[ωB97M(2)//PBE0-D3(BJ)] gas-phase reaction Al(acac)Cl2 → Al(CH3C(O)CHC(CH2)O)Cl + HCl, acac: acetylacetonate (remark: not checked against measurements): reaction enthalpy at 298 K = 293.6 kJ mol⁻¹
[ωB97M-V//PBE0-D3(BJ)] gas-phase reaction W(OtBu)5 → W(OH)(OtBu)4 + Me2C=CH2 (remark: not checked against measurements): reaction enthalpy at 298 K = 52.6 kJ mol⁻¹, ΔrG (298 K, 1 bar) = -6 kJ mol⁻¹, ΔrG (500 K, 1 bar) = -47 kJ mol⁻¹, ΔrG (700 K, 1 bar) = -87 kJ mol⁻¹
[r2SCAN+rVV10//PBE0-D3(BJ)] gas-phase reaction Al(CH3CH(CH2)CH3)2(hfac) → Al(CH3CH(CH2)CH3)(CH3CHCH2)(hfac) + CH3, hfac: hexafluoroacetylacetonate (remark: not checked against measurements): reaction enthalpy at 298 K = 237.7 kJ mol⁻¹
[rev-vdW-DF2//PBE0-D3(BJ)] the gas-phase reaction BHBr2 → BBr + HBr (remark: not checked against measurements): reaction enthalpy at 298 K = 342.2 kJ mol⁻¹
[r2SCAN-D4//PBE0-D3(BJ)] gas-phase reaction Te(tBu)2 + HF → Te(tBu)F + isobutane (remark: not checked against measurements): reaction enthalpy at 298 K = -9.3 kJ mol⁻¹
[ωB97M(2)//PBE0-D3(BJ)] the gas-phase reaction MgCp2 + NH3 → MgCp(NH2) + CpH (remark: not checked against measurements): reaction enthalpy at 298 K = 97.5 kJ mol⁻¹
[RPBE//PBE0-D3(BJ)] gas-phase reaction Mo(CH2CHCH2)4 → MoH(CH2CHCH2)3 + CH2CCH2 (remark: not checked against measurements): reaction enthalpy at 298 K = 113.4 kJ mol⁻¹
[CCSD(T)//PBE0-D3(BJ)] the gas-phase reaction In(NMe2)3 + H2S → In(NMe2)2(SH) + HNMe2 (remark: not checked against measurements): reaction enthalpy at 298 K = -85.0 kJ mol⁻¹
[CCSD(T)//ωB97X-D3(BJ)] the gas-phase addition MoOCl3 + HCl → Mo(OH)Cl4 (remark: not checked against measurements): enthalpy of reaction at 298 K = 25.4 kJ mol⁻¹
[PW6B95-D3(BJ)//ωB97X-D3(BJ)] homogeneous gas-phase protolytic reaction between NbI5 and N2H4 producing Nb(NH2NH)I4 and HI (remark: the same calculation in ωB97M-V missed its lab check on transition metals' reaction enthalpies): enthalpy of reaction at 298 K = -43.1 kJ mol⁻¹
[RPBE//PBE0-D3(BJ)] the gas-phase reaction Al(CH3O)I2 → Al(CH3O)I + I (remark: not checked against measurements): reaction enthalpy at 298 K = 291.2 kJ mol⁻¹
[PBE0-D3(BJ)//ωB97X-D3(BJ)] the gas-phase oxidative addition Ru(CO)3 + NH3 → RuH(NH2)(CO)3 (remark: the same calculation in ωB97M-V missed its lab check on transition metals' reaction enthalpies): enthalpy of reaction at 298 K = -115.9 kJ mol⁻¹
[PW6B95-D3(BJ)//ωB97X-D3(BJ)] the gas-phase ligand exchange Al(CH3)2Cl + Al(C2H5)3 → Al(C2H5)(CH3)2 + Al(C2H5)2Cl (remark: not checked against measurements): enthalpy of reaction at 298 K = -1.8 kJ mol⁻¹
[ωB97M(2)//PBE0-D3(BJ)] the gas-phase reaction P(OEt)3 + NH3 → P(NH2)(OEt)2 + EtOH (remark: not checked against measurements): reaction enthalpy at 298 K = 40.5 kJ mol⁻¹
[PBE0-D3(BJ)//ωB97X-D3(BJ) (ωB97X-V for some structures)] the gas-phase reaction MoO2Br2 + Si(NH2)4 → MoO(OSi(NH2)3)(NH2)Br2, second reactant: a molecular model of an amino group; surface modeled: silicon nitride (remark: not checked against measurements; the new group bends back onto the metal, which a surface may not allow): enthalpy of reaction at 298 K = -66.4 kJ mol⁻¹
[r2SCAN-D4//PBE0-D3(BJ)] gas-phase reaction InH2(OMe) → InH + MeOH (remark: not checked against measurements): reaction enthalpy at 298 K = 54.1 kJ mol⁻¹
[PW6B95-D3(BJ)//ωB97X-D3(BJ)] the gas-phase abstraction Ir(acac)(CO)2 + CH3 → Ir(CH3C(O)CHC(CH2)O)(CO)2 + CH4, acac: acetylacetonate (remark: the same calculation in ωB97M-V missed its lab check on transition metals' reaction enthalpies): enthalpy of reaction at 298 K = -52.7 kJ mol⁻¹
[ωB97M-V//PBE0-D3(BJ)] the gas-phase reaction TiCl3(NHtBu) → TiCl3(NH2) + Me2C=CH2 (remark: not checked against measurements): reaction enthalpy at 298 K = 81.2 kJ mol⁻¹, ΔrG (298 K, 1 bar) = 24 kJ mol⁻¹, ΔrG (500 K, 1 bar) = -17 kJ mol⁻¹, ΔrG (700 K, 1 bar) = -58 kJ mol⁻¹
[CCSD(T)//PBE0-D3(BJ)] gas-phase reaction MoEt4 → MoHEt3 + C2H4 (remark: not checked against measurements): reaction enthalpy at 298 K = 123.4 kJ mol⁻¹
[optB88-vdW//PBE0-D3(BJ)] the gas-phase reaction SiF4 → SiF3 + F: reaction enthalpy at 298 K = 669.8 kJ mol⁻¹
[PBE0-D3(BJ)] gas-phase reaction Al(tBu)3 → AlH(tBu)2 + Me2C=CH2 (remark: not checked against measurements): reaction enthalpy at 298 K = 89.3 kJ mol⁻¹, ΔS_rxn at 298 K and 1 bar = 201 J/(mol K)
[PW6B95-D3(BJ)//ωB97X-D3(BJ)] gas-phase ligand-exchange reaction In(CH3)3 + SiH(CH3)3 → InH(CH3)2 + Si(CH3)4 (remark: not checked against measurements): enthalpy of reaction at 298 K = -24.9 kJ mol⁻¹
[ωB97M-V//ωB97X-D3(BJ)] homogeneous gas-phase protolytic reaction between HfI4 and N2H4 producing Hf(NH2NH)I3 and HI (remark: this method missed its lab check on transition metals' reaction enthalpies): enthalpy of reaction at 298 K = -8.7 kJ mol⁻¹, ΔGr at 1 bar and 100 °C = -9.2 kJ mol⁻¹, ΔGr at 1 bar and 200 °C = -9.9 kJ mol⁻¹, ΔGr at 1 bar and 300 °C = -10.9 kJ mol⁻¹, ΔGr at 1 bar and 400 °C = -12.1 kJ mol⁻¹
[CCSD(T)//PBE0-D3(BJ)] gas-phase reaction Ti(CH3)2Cp2 → Ti(CH3)Cp2 + CH3: reaction enthalpy at 298 K = 190.3 kJ mol⁻¹